1. CCs2F6 (P-4, tetragonal): r2SCAN+rVV10 energy gain upon hole self-trapping 0.79 eV, depth of the hole polaron level 2.09 eV
2. vaterite-type BO3Y (C2/c, monoclinic): r2SCAN meta-GGA energy gain upon hole self-trapping 0.71 eV, depth of the hole polaron level 2.12 eV
3. Ba2KNaO8V2 (P-3m1, trigonal): r2SCAN meta-GGA energy gain upon hole self-trapping 0.89 eV, depth of the hole polaron level 2.44 eV
4. barium aluminum niobium oxide Ba2AlNbO6 (Fm-3m, cubic): r2SCAN meta-GGA energy gain upon hole self-trapping 0.30 eV, depth of the hole polaron level 1.19 eV
5. cesium potassium magnesium fluoride CsKMg2F6 (Fm-3m, cubic): r2SCAN meta-GGA energy gain upon hole self-trapping 1.09 eV, depth of the hole polaron level 3.96 eV
6. Hf2O5Se2Y2 (I4/mmm, tetragonal): r2SCAN meta-GGA (remark: no self-trapped carrier was found) energy gain upon hole self-trapping 0.00 eV
7. scandium aluminum oxide Sc3AlO6 (R-3, rhombohedral): r2SCAN meta-GGA energy gain upon hole self-trapping 0.47 eV, depth of the hole polaron level 1.53 eV
8. beta-Li3PO4 (Pmn21): r2SCAN meta-GGA energy gain upon hole self-trapping 0.95 eV, depth of the hole polaron level 2.61 eV
9. cesium lithium chloride CsLiCl2 (P4/nmm, tetragonal): r2SCAN+rVV10 energy gain upon hole self-trapping 1.19 eV, depth of the hole polaron level 3.21 eV
10. F12MgSb2 (R-3, rhombohedral): r2SCAN+rVV10 energy gain upon hole self-trapping 1.45 eV, depth of the hole polaron level 3.47 eV
11. Na5(N3)Cl4 (C2/m): r2SCAN meta-GGA energy gain upon hole self-trapping 0.78 eV, depth of the hole polaron level 1.97 eV
12. HfTiO4 (Cmm2): r2SCAN meta-GGA energy gain upon hole self-trapping 0.37 eV, depth of the hole polaron level 1.65 eV